DFT results

Zr8In4Al3Ga (space group I4/mmm) | PET-MAD-S 1.6 (machine-learned potential) | energy of formation -0.49 eV/atom